DFT results

hydroxyl-terminated wurtzite ZnO(0001) with bridging OH at a surface density of 5.6 nm⁻², Al atom (in C2H6Al; bonded to 2 C, and to 2 O of the surface) of reacted AlMe3 (split into C2H6Al (on O) and CH3 (on Zn)), areal coverage of 0.92 per square nanometer / HSE06 ΔSCF on r2SCAN+rVV10 geometries (remark: its lab check passed, but had no case like this; the slab has an unscreened polarization field; the slab's own field lowers the top's lines by roughly 0.2 eV against the substrate's; its calibration, in a metal, may not carry over; other products may be lower) / Al 2p3/2 binding energy (referenced to the vacuum level of the adsorbate-free surface, calibrated to one measured line): 76.00 eV